Within r²SCAN, Y2Sr2Se5 (P-1) is found to have a magnetization M of 0.0 μ_B/atom.
AuMoNbTa (P4/nmm) was studied in r²SCAN, where its cell volume per atom equals 17 Å³/atom.
Within r2SCAN+rVV10, IrTa2O7 (P4/mbm) is found to have an E_form of -2.3 eV/atom.
Within r2SCAN+U, Li7Mn9Rh7O32 (P1) is found to have a cell volume per atom of 10 Å³/atom.
Within r2SCAN+U, VMg8O9 (P-3m1) is found to have an E_form of -2.9 eV/atom.
Be4Pd3Co (Im-3m) (ISPIN = 1) was studied in r²SCAN, where its mass density equals 8.22 g/cm^3, its atomisation energy per atom equals 4.50 eV/atom and its DOS at EF equals 0.137 per eV per atom.
Within r²SCAN, Hf3WN6 (P2221) is found to have a magnetization M of 0.0 μ_B/atom.
FeBi2O5 (P2_1) was studied in r2SCAN+U+rVV10, where its mass density equals 8.73 g/cm^3 and its formation energy with respect to competing phases equals 48 meV per atom.